Computed values

## Si(111) with a full monolayer of CH3 groups in on-top sites, band of the umbrella of CH3 bonded to Si (9 modes per cell), 1.2 nm² cell
PBEsol results
harmonic wavenumber (intensity-weighted mean): 1206 cm-1